Computed values

BaGa2P2O7 [R32], on the lattice of BaGa2B2O7 by GGA-PBEsol (remark: doubtful: a control may not isolate what it is meant to, or may not be quite as described) -> reciprocal of the direction-averaged inverse hole effective mass 1.730 m0
C2H8Cl2N4Te2Zn [P-1] by HSE06+D3 (remark: doubtful) -> reciprocal of the direction-averaged inverse hole effective mass 2.740 m0
wurtzite MgTe [P63mc], -1.5% uniaxial strain along [11-20] by MS0 -> reciprocal of the direction-averaged inverse hole effective mass 0.606 m0, E_strained − E_unstrained 0.977 meV per atom, uniaxial stress σ (positive in tension) -0.612 GPa
WMoS2Se2 [P-6m2] by GFN1-xTB (tight binding) (remark: doubtful: it relaxed to a cell whose proportions differ from the given one's by over 8%) -> reciprocal of the direction-averaged inverse hole effective mass 1.084 m0, G_VRH 33.11 GPa, Young's modulus (Voigt–Reuss–Hill average) 82.76 GPa, elastic stiffness c11 165.8 GPa, elastic stiffness c12 30.60 GPa
SrO6Br2 [C2/c], in the unit cell of BaO6Br2 by r²SCAN -> reciprocal of the direction-averaged inverse hole effective mass 4.033 m0, G_VRH 11.64 GPa, Young's modulus (Voigt–Reuss–Hill average) 28.09 GPa, isotropic Poisson ratio (VRH) 0.207, polycrystalline P-wave velocity 3.005 km s⁻¹
LaCN2Cl [P21/m], (001)-plane biaxial strain: -3.6%, cell clamped out of plane by GGA-PBEsol (remark: doubtful) -> reciprocal of the direction-averaged inverse hole effective mass 0.873 m0
LiLa2RuO6 [P21/c], +1.2% (001) biaxial strain by GGA-PBEsol (remark: doubtful: the gap is so narrow that the bands may be inverted) -> reciprocal of the direction-averaged inverse hole effective mass 2.162 m0
Ba2Sr2Se3Te [Pmmm], +2% (001) biaxial strain by r²SCAN -> reciprocal of the direction-averaged inverse hole effective mass 0.470 m0, E_strained − E_unstrained 6.371 meV per atom, mean in-plane normal stress in the tension-positive convention 1.428 GPa
C5H12Se4 [I-4] by rVV10 (remark: doubtful) -> reciprocal of the direction-averaged inverse hole effective mass 3.458 m0
ordered Ga0.5Al0.5N [C2/m] by r²SCAN -> reciprocal of the direction-averaged inverse hole effective mass 0.640 m0
C5H8N4O4 [Cc], under 6 GPa by rVV10 -> reciprocal of the direction-averaged inverse hole effective mass 2.263 m0
Li7TaO6 [R3] by LMBJ (remark: doubtful) -> reciprocal of the direction-averaged inverse hole effective mass 1.899 m0
SrGeF6 [R-3] by DFT-LDA (remark: doubtful: it relaxed to a cell whose proportions differ from the given one's by over 8%) -> reciprocal of the direction-averaged inverse hole effective mass 3.958 m0, G_VRH 12.08 GPa, Young's modulus (Voigt–Reuss–Hill average) 33.60 GPa, elastic stiffness c11 80.61 GPa, elastic stiffness c12 44.31 GPa
C14H16N2Te6 [P-1], under 4 GPa by TM (remark: doubtful: the gap is so narrow that the bands may be inverted) -> reciprocal of the direction-averaged inverse hole effective mass 1.353 m0
H3PS4 [Cm] by rev-vdW-DF2 -> reciprocal of the direction-averaged inverse hole effective mass 1.430 m0
TiSnS4 [I-4] by LDA+SOC -> reciprocal of the direction-averaged inverse hole effective mass 0.755 m0
C7H4I2Se [P21/m], on the lattice of C7H4Br2Se by r2SCAN+D3(BJ) (remark: doubtful) -> reciprocal of the direction-averaged inverse hole effective mass 1.188 m0
B4P3Bi [I-42m] by GGA-PBEsol -> reciprocal of the direction-averaged inverse hole effective mass 0.266 m0, G_VRH 128.3 GPa, Young's modulus (Voigt–Reuss–Hill average) 296.7 GPa, elastic stiffness c11 279.9 GPa, elastic stiffness c12 73.69 GPa
Rb2AuRhF6 [Fm-3m] by r²SCAN (remark: doubtful) -> reciprocal of the direction-averaged inverse hole effective mass 3.943 m0
tungsten oxytetrabromide (WOBr4) [I4], -2.25% (001) biaxial strain by DFT-LDA -> reciprocal of the direction-averaged inverse hole effective mass 0.425 m0
RaBi2O6 [P-31m] by r²SCAN -> reciprocal of the direction-averaged inverse hole effective mass 1.845 m0
Li2TlGaSe4 [I-42m], shear strain of +3% between the [001] and [110] directions by r²SCAN -> reciprocal of the direction-averaged inverse hole effective mass 0.403 m0, E_strained − E_unstrained 1.174 meV per atom, stress in shear 0.584 GPa
GaVO4 [Cmcm] by GGA-PBEsol -> reciprocal of the direction-averaged inverse hole effective mass 1.758 m0
cesium sodium scandium chloride double perovskite [Fm-3m], -1% (001) biaxial strain by rSCAN (remark: doubtful) -> reciprocal of the direction-averaged inverse hole effective mass 1.648 m0